First-principles data

formula  symmetry  theory  volume per atom [Å³/atom]
NaMn2FeO6  C2/m  r2SCAN+U  12.3